First-principles data

We ran optB88-vdW//r²SCAN+rVV10 on butyltrihydroxysilane adsorbed on amorphous Si3N4 surface with 4.3 NH2 nm⁻² and 4.3 NH nm⁻² (supercell area of 1.16 nm²) (remark: not checked against measurements; one patch of a glass that a learned potential made; the slab has a lower form) and found that its E_ads of the molecule (negative = bound) is -1.54 eV. We ran ωB97M(2) with measured sublimation enthalpies on the reaction Rh(EtCp)(CO)2(g) + 16 H2O(g) → Rh(s) + 9 CO2(g) + 41/2 H2(g) (remark: the same calculation in ωB97M-V missed its lab check) and found that its ΔH_298K for the reaction is 5.81 eV. When Si(100) 2×1 with both atoms of every dimer bearing one H, and Br in place of 1.7 H per nm² (cell area 1.18 nm²) is calculated with RPBE//r²SCAN+rVV10 (remark: r2SCAN+rVV10 missed its lab check on level shifts), the vacuum potential energy step change from the unmodified surface, relative to the deep-slab potential is 0.36 eV. We ran r²SCAN+rVV10 on a free-standing (101) film of 8 cation layers cut from polar orthorhombic (Pca21) ZrO2 (polar axis c, with 1 × (3 O replaced by 2 N) on each face per 37 Å² cell, faces named by its polarization as cut) (remark: not checked against measurements; the film left that phase as it relaxed, and what it became depends on the search) and found that its eff. coordination no., cation layer 1 from the positive-polarization side is 4.9, its eff. coordination no., cation layer 2 from the positive-polarization side is 6.1, its eff. coordination no., cation layer 3 from the positive-polarization side is 6.8, its eff. coordination no., cation layer 4 from the positive-polarization side is 6.5, its eff. coordination no., cation layer 5 from the positive-polarization side is 6.5 and its eff. coordination no., cation layer 6 from the positive-polarization side is 6.6. We ran r2SCAN on the bcc W(110) / MnP-type PtSi(010) junction (listed from the bottom up, matched at 14:3 surface cells, strained by up to 1.8%, each crystal's close-packed rows turned from the last one's by 6°) (remark: an idealized interface; a lower structure may exist) and found that its net charge per unit area of the bottom W from Bader analysis is 3.1 e/nm² and its upper-PtSi net Bader charge per unit area is -3.1 e/nm². We ran ωB97M-V//r²SCAN+rVV10 on the reaction H2O(g) → OH* + H* (dissociative adsorption; OH goes to the Si atom and H to the C atom) at an atom of a step's edge and a top atom bonded to it (bare Si and bare C) on otherwise H-terminated 4H-SiC(000-1) with bilayer steps (surface supercell of 2.62 nm²) (remark: not checked against measurements) and found that its E_ads of the unreacted molecule (negative = bound) is -1.03 eV and its reaction energy with the separated reactants as the zero of energy, to the product is -3.95 eV. When the elementary step Mo(NH)Br* → MoNBr* + H* on β-Mo2N(001) (Mo/N termination) is calculated with rev-vdW-DF2, the breaking N-H bond distance at the TS is 1.47 angstrom, the magnitude of the imaginary frequency at the transition state in the rigid-slab approximation is 1328 1/cm, the Q_ads^TS (Bader, net) is -0.78 e and the ZPE correction to Ea,fwd is -0.15 eV. When C6H6 adsorbed on Ru(0001) (A = 1.02 nm²) is calculated with r²SCAN+rVV10//rev-vdW-DF2 (remark: not checked against measurements), the average adsorption energy per adsorbate at a coverage of 1.0 nm⁻² (negative if bound) is -2.83 eV, the average adsorption energy per adsorbate at a coverage of 2.0 nm⁻² (negative if bound) is -2.54 eV and the average adsorption energy per adsorbate at a coverage of 2.9 nm⁻² (negative if bound) is -2.17 eV. We ran PBE0-D3(BJ) on gaseous Cu(hfac)2(C2H4) (hfac: hexafluoroacetylacetonato) and found that its smallest Cu-O interatomic distance, central atom to ligand is 1.922 angstrom, its max. Cu-O bond length (central atom to ligand) is 1.926 angstrom, its interatomic distance between the central copper atom and the carbon atom of the ligand is 2.869 angstrom, its q(Cu) of the central atom, IAO is 1.31 e and its Bader charge of the central Cu atom is 1.28 e. When a Mo atom (bonded to 6 C, and to 2 Al of the surface) of intact adsorbed Mo(CO)6 on clean RuAl(110) surface (adsorbate coverage of 1.00 per nm²) is calculated with r²SCAN on r²SCAN+rVV10 geometries (remark: at best metastable, as a reacted form is lower), the Mo Bader charge (ground state) is 1.14 e, the final-state partial charge on Mo from Bader analysis, including the charge of the core hole is 0.78 e and the change in adsorbate Bader electron population from the ground state to the core-hole state (overestimates electron transfer) is 0.95. When the gas-phase reaction HfCl4 + SiH(OSiH3)3 → HfHCl3 + SiCl(OSiH3)3 (second reactant: a molecular model of a hydride; surface modeled: silica) is calculated with transition-state theory with Eckart tunneling on PW6B95-D3(BJ)//ωB97X-D3(BJ) (remark: not checked against measurements; another of the model's groups binds in the highest saddle, which may lie too low), the common logarithm of the high-pressure limiting rate coefficient in cm³ molecule⁻¹ s⁻¹ at 100 °C is -23.6, the common logarithm of the high-pressure limiting rate coefficient in cm³ molecule⁻¹ s⁻¹ at 200 °C is -22.0, the common logarithm of the high-pressure limiting rate coefficient in cm³ molecule⁻¹ s⁻¹ at 300 °C is -20.9 and the common logarithm of the high-pressure limiting rate coefficient in cm³ molecule⁻¹ s⁻¹ at 400 °C is -20.1. When an isolated neutral H–Ne atom pair (most stable electronic state found, E = 0 for the dissociated atoms) is calculated with scalar-relativistic Hartree-Fock (remark: not checked against measurements), the interatomic potential energy U(r) at r = 0.05 Å is 2137.5 eV, the interatomic potential energy U(r) at r = 0.07 Å is 1381.4 eV, the interatomic potential energy U(r) at r = 0.1 Å is 843.0 eV, the interatomic potential energy U(r) at r = 0.125 Å is 604.0 eV, the interatomic potential energy U(r) at r = 0.15 Å is 450.3 eV and the interatomic potential energy U(r) at r = 0.2 Å is 267.9 eV. We ran HSE06 on Na_Ga in alpha-GaN (charge -1, spin 1/2, about Cs symmetry, nucleus: Na with 4 N at 2.19 to 2.26 Å, part of the defect, 2.26 Å from the atom with the most spin) and found that its sodium-23 electric quadrupole coupling constant eQV_zz/h is 6.19 MHz, its electric field gradient asymmetry parameter is 0.15, its site spin magnetisation (Voronoi-cell integration) is 0.025 electrons, its local s-channel spin population (PAW-sphere projection) is -0.001 electrons and its local p-channel spin population (PAW-sphere projection) is 0.009 electrons. We ran r²SCAN on HSE06 geometries on Mg on Hf's site in HfZrO4 (Pc) (polar orthorhombic phase, Hf and Zr in alternate (001) planes, charge -1, spin 1/2, about C1 symmetry, nucleus: O with 2 Hf at 2.03 to 2.21 Å and 1 Zr at 2.17 Å, 2.6 Å from the atom with the most spin) and found that its quadrupolar coupling constant χ of oxygen-17 is 1.80 MHz and its site spin magnetisation (Voronoi-cell integration) is 0.090 electrons. We ran LDA on r²SCAN+rVV10 geometries on Mn dopant on the Hf site at the 180° (010) domain wall in orthorhombic Pca2_1 Hf0.5Zr0.5O2 (tetragonal distortion in antiphase across a Pbca-like boundary, polar layers not offset, cation planes alternating along the c axis, net charge 0, defect at nonpolar parent coordinates (0, 0, 0), 53 Å² of boundary per defect) (remark: not checked against measurements) and found that its Eb to the domain wall (positive if attractive) is -0.003 eV and its absolute energy difference between the two domains is 0.002 eV. We ran ωB97M-V/SMD//B3LYP-D4 on the second transition state in the aqueous cleavage of the Si-N bond of Si(NH2)3-N(SiH3)2 (a cluster model of silicon nitride) by acetic acid (3 further explicit waters, etchant at 1 mol/L, associative path; at this point: 3 H transfers) and found that its WBI of the Si–N bond to the leaving group is 0.66, its IAO-derived charge of the silicon center is 1.71 e and its partial charge on the leaving nitrogen from intrinsic atomic orbital analysis is -1.33 e. When C_As in ZB GaAs (in the q = -1 charge state) is calculated with r²SCAN + T-matrix (remark: not checked against measurements; the defect's scattering is probably a little low; a weak resonance can come from the cell's size), the phonon-scattering resonance frequency f_res is 3.7 THz. We ran rev-vdW-DF2 on the reaction AlH2(acac)* → AlH(acac)* + H* on Al/Ir-terminated IrAl(110) (acac: acetylacetonate) (remark: this method missed its lab check; a bond is so stretched that an adsorbate may be little more than its pieces) and found that its forward activation barrier from the adsorbed reactant is 0.16 eV. We ran scalar-relativistic r²SCAN on an isolated pair of neutral Rb and Mo atoms (lowest electronic state found) (remark: the basis may hold a barely bound electron too tightly) and found that its HOMO energy at 0.35 Å is -1.00 eV. When Gd-substituted wurtzite GaN (8.33% cation-site substitution) ((0001) layer, +2% biaxial strain, one quasi-random Ga44Gd4N48 structure, lowest polarization-inversion path found with no constraint on the path, 48 formula units) is calculated with LDA (remark: not checked against measurements), the ferroelectric switching barrier is 91.3 meV per formula unit. When the gas-phase reaction SiBrI3 → SiBrI2 + I is calculated with a collision-limit estimate on PBE0-D3(BJ) with Lindemann falloff (remark: not checked against measurements), the upper-limit log10 k (k in s⁻¹) at 300 °C with 100 Pa of N2 as bath gas is -8.9. When a single W atom on unsupported pristine trigonal-prismatic (1H) monolayer WSe2 at 6% equibiaxial tensile strain is calculated with r²SCAN+rVV10 (remark: this method missed its lab check), the E_sheet + E_free atom − E_sheet+atom at the most stable site is 6.12 eV, the energy at the penetration transition state, referenced to the free atom is -3.03 eV, the adsorption energy at the most stable site relative to bulk W, negative if more stable than the bulk is 2.24 eV and the energy at the through-sheet saddle point with respect to bulk tungsten is 5.33 eV. We ran HSE06 on a regular C-C bond with added H near the interface of SiO2 on the polar faces of 4H-SiC (model 4) (Si-face (0001) 4H-SiC under study at interface 1 with SiO2, defect depth 1.1 Å in the 4H-SiC) (remark: one site in one model; the defect moves or rebonds away from this site; not checked against measurements) and found that its E_bind of H (isolated-atom reference, positive = stable against loss of the atom), same charge -1 with and without the atom is 3.51 eV and its H removal energy referenced to the free atom at EF = Ev + Eg of 4H-SiC (positive if bound) is 2.29 eV. When an inhibitor layer of (dimethylamino)trimethylsilane (bound by SiMe3(NMe2) → SiC3H9* + C2H6N*, opening a bond of the surface) on amorphous SiO2 surface with 4.1 F atoms per nm² (supercell area of 1.45 nm²) is calculated with HSE06-D3(BJ)//r²SCAN+rVV10 (remark: r2SCAN+rVV10 missed its lab check on layers' densities and losses; one more molecule would fit; one patch of a glass that a learned potential made; sensitive to the site; the slab has a lower form; this layer may not form), the saturation uptake per unit area, until sites run out or further molecules gain over 1.5 eV less than the first is 0.7 molecules per nm². When cleavage of the CH2–CH bond in gas-phase C2H3 (parent molecule: vinyl radical) is calculated with CCSD(T)//ωB97X-D3(BJ) (remark: not checked against measurements), the bond strength (BDE, 0 K) is 6.99 eV. We ran B3LYP-D4/C-PCM with no outer waters on aqueous [Zr(H3SiO4)(OH)3(H2O)2] (distorted octahedral, singlet, ligand bound by 1 O, protonated at O ×3; ligand, in any protonation state: silicate) and found that its r(O–H) for the most positive H is 0.971 angstrom, its zero-point vibrational energy is 345.2 kJ/mol and its zirconium coordination number (CN) is 6. When the gas-phase reaction MoO(OH)4 → MoO(OH)3 + OH is calculated with a collision-limit estimate on r²SCAN-D4//PBE0-D3(BJ) (remark: not checked against measurements), the log₁₀ of the upper-bound high-pressure-limit rate coefficient in s⁻¹ at 200 °C is -16.7, the log₁₀ of the upper-bound high-pressure-limit rate coefficient in s⁻¹ at 300 °C is -10.6 and the log₁₀ of the upper-bound high-pressure-limit rate coefficient in s⁻¹ at 400 °C is -6.2. When Si–N bond scission in aqueous Si(NH2)3-NHCH3, a molecular model of SiCN, by H2O with the aid of H3PO4 (3 additional explicit H₂O, etchant at 1 mol L⁻¹, alternative pathway (associative) rather than the lowest found) is calculated with LC-ωPBE-D3(BJ)/SMD//B3LYP-D4 (remark: this method missed its lab check; ωB97M-V's Si-N barriers are far below those from measured etch rates), the ΔG‡ at 25 °C (maximum rise in G from the reactants or any prior minimum) is 54.6 kJ/mol. We ran r²SCAN+rVV10 on the reaction N-H* + MoO2Cl2 → N-MoO2Cl* + HCl (first ligand exchange) on TiN(111), with a full layer of NH in the places of the next N (0.93 nm² cell) (remark: this method missed its lab check on barriers; a lower path may exist; other bonds change too; the path was followed in a higher electronic state) and found that its activation energy from the adsorbed state is 1.14 eV, its ΔETS with reactants at infinite separation as reference is -0.01 eV, its reverse barrier height with respect to the products in their adsorbed state is 1.24 eV and its energetic span δE, max(Ej − Ei) with state j after state i, desorption included is 1.14 eV. We ran HSE06 on the V_N-V_Al complex in wurtzite AlN (P6_3mc) (charge -1, spin 1/2, about Cs symmetry, nucleus: Al with 4 N at 1.85 to 1.91 Å, 3.03 Å from the atom with the most spin, mean of 2 alike) (remark: the isotropic part lacks core polarization) and found that its smallest-magnitude principal component of A(²⁷Al) is 10.1 MHz, its principal ²⁷Al hyperfine coupling of second-largest magnitude is 10.1 MHz and its largest-magnitude principal component of A(²⁷Al) is 12.9 MHz. We ran RPBE on r²SCAN+rVV10 geometries on single Co atom on freestanding 1T-TiS2 monolayer with two S vacancies at nearest sites on opposite faces (remark: the same calculation in r2SCAN+rVV10 missed its lab check; includes a lasting relaxation of the sheet; the empty opening is metastable) and found that its E_sheet + E_free atom − E_sheet+atom at the most stable site is 3.93 eV, its energy at the penetration transition state, referenced to the free atom is -2.37 eV, its energy relative to an adatom on the pristine sheet at its deepest site is -0.21 eV and its ETS for penetration vs. adatom on the pristine sheet is 1.35 eV. We ran r2SCAN on an O atom (bonded to 1 Ga and 3 Zn; 3.94 Å from the defect) at interstitial H (charge -1; as a hydroxyl; nearest metals Zn at 2.4 Å, Zn at 2.5 Å, Zn at 2.6 Å, Ga at 2.6 Å and Zn at 3.0 Å) in amorphous In-Ga-Zn oxide (In:Ga:Zn = 1:3:6) (remark: such values missed their lab check; a learned potential made the glass; metals trap two of the electrons, and in HSE06 such forms are almost never as stable as charge +1; includes a lasting rearrangement of the glass) and found that its C_Q (e²qQ/h) of ¹⁷O is 1.59 MHz and its quadrupolar asymmetry parameter ηQ is 0.35.